Computed values

Si₂Cl₆(ad) → 2 SiCl₃(ad) on Si-terminated TaSi₂(101̄2), precovered with 6.5 Br per nm², surface cell area 1.53 nm² | harmonic transition-state theory on RPBE//rev-vdW-DF2 (remark: the surface itself rearranges; the layer rearranges into a higher form than its reference, and a lower one may exist; may be too fast, as any rise to the separated fragments isn't counted; further bonds break past the saddle) | log10 of the reaction probability per collision from the gas (300 °C, if the layer doesn't block it): -48.6
Mo(N(CH₃)₂)4 → Si₂H₆ thermal ALD cycle for MoSi₂ on Si-terminated tetragonal MoSi₂(112), doses: 10 Pa for 2 s then 100 Pa for 10 s, with 5 s purges | a mean-field microkinetic model on optB88-vdW//rev-vdW-DF2 (worse than guessing on published processes) (remark: this model missed its lab check; growth from the precursor alone may be false; the model has no sink for the precursor's carbon, so any that stays limits growth; saturation is unsure, as dense layers rebuild the surface; no growth of MoSi2, with solid Si3N4 favoured; that may be false, as this functional puts deposition too far uphill) | net Si growth per cycle (100 °C): 0.0064 atoms/nm²
Si₂N₂O in Cmc2₁, defect pair of Al at the Si position and B at the Si position, charge -1, spin 1/2, about C1 symmetry, nucleus: O with 1 B at 1.46 Å and 1 Si at 1.61 Å, 2.42 Å from the atom with the most spin | r²SCAN on HSE06 geometries | quadrupole coupling eQVzz/h of ¹⁷O: -6.12 MHz | net spin on the atom (in its Voronoi cell): 0.045 electrons
fluorinated α-Al₂O₃ (0001) surface with an F coverage of 15.3 nm⁻², reaction Al(NH2)3* → Al vacancy + Al(NH2)3(g) at a top Al atom (originally bonded to 3 O and 3 F), 1.37 nm² surface cell | rev-vdW-DF2//r²SCAN+rVV10 (remark: not checked against measurements) | desorption energy of the etch product: 4.38 eV
gaseous Si(OMe)3, name: trimethoxosilicon | binary-encounter-Bethe (BEB) theory on G0W0 levels//ωB97X-D3(BJ) (remark: this method missed its lab check) | peak total electron-impact ionization cross section: 17.3 Å²
HfO2 in Pca21, Sc on Hf's site next to interstitial H, charge -1, spin 1/2, about C1 symmetry, nucleus: Hf with 7 O at 2.03 to 2.27 Å, 4.71 Å from the atom with the most spin | HSE (remark: this charge is never the stable one; the electron may be partly the host's own) | net spin on the atom (in its Voronoi cell): 0.006 electrons | net s spin on the atom (in its PAW sphere): 0.001 electrons | net d spin on the atom (in its PAW sphere): 0.006 electrons
HfZrO4 in Pc, S on O's site, polar orthorhombic phase, Hf and Zr in alternate (001) planes, charge +1, spin 1/2, on the O site with 2 Hf and 1 Zr at a mean 2.11 Å, about C1 symmetry, nucleus: O with 2 Hf at 2.05 to 2.26 Å and 1 Zr at 2.17 Å, 2.74 Å from the atom with the most spin | PBEsol on HSE06 geometries (remark: this charge is never the stable one) | isotropic ¹⁷O hyperfine coupling a: -20.4 MHz | axial ¹⁷O hyperfine coupling b (A∥ = a + 2b): -18.6 MHz | quadrupole coupling eQVzz/h of ¹⁷O: 1.90 MHz | net spin on the atom (in its Voronoi cell): 0.123 electrons
Zn-Te bond breaking by H₃PO₄(aq) in ZnTe modeled as a Zn(OH)(H₂O)₂-TeH cluster, 3 additional explicit water molecules, 1 M etchant, pathway in which the metal first binds the incoming group | r²SCAN-D4/SMD//B3LYP-D4 (remark: this method missed its lab check; the change with temperature is unreliable; the metal has fewer neighbors than in many solids, so may react far more easily than its film; the metal may hold too few waters; ωB97M-V's barriers on metals are below measured ones) | log10 of the Eyring rate per bond in s⁻¹ (80 °C, 1 mol/L of etchant): 6.0 | log10 of the Eyring rate per bond in s⁻¹ (160 °C, 1 mol/L of etchant): 7.2
rutile GeO₂, Pd at the Ge position, each chemical potential set to the energy per atom of the pure element | rev-vdW-DF2 with HSE06 band edges (remark: not checked against measurements) | formation energy with Fermi level in mid gap: 4.19 eV | most stable charge with Fermi level in mid gap: 0.00 e
reaction Ir(MeCp)(chd)(g) + 9/4 N2H4(g) → Ir(s) + C6H6(g) + 9/2 HCN(g) + 15/4 H2(g) + 3/2 CH4(g), chd: 1,3-cyclohexadiene | CCSD(T) with measured sublimation enthalpies | reaction enthalpy at 298 K: 1.47 eV
H_i defect in amorphous In-Nb oxide, cation ratio In:Nb = 5:1, avg. over sites | HSE06 (relaxed in HSE06) (remark: a learned potential made the glass; not checked against measurements; some of its traps are shallow in r2SCAN, and may ionise in a larger cell) | energy as a hydroxyl beside two trapped electrons less that as a hydride (charge -1): -0.64 eV
amorphous MgSiO3, one N2 molecule, at one cell's bottleneck, in a ring of 3 Mg, 3 Si and 6 O atoms, centred 1.86 Å from the nearest atom of the undisturbed glass, closest contact N to O 2.41 Å | r²SCAN on r²SCAN+rVV10 geometries (remark: not checked against measurements; a learned potential made the glass; bonds of the glass change; one of the path's saddles is unconfirmed, so the barrier may be too low; a lower path may be missing) | barrier to permeation (highest point of the easiest path through the glass, relative to the free gas): 3.84 eV | barrier to diffusion (highest point of the easiest path through the glass, relative to the lowest site): 3.27 eV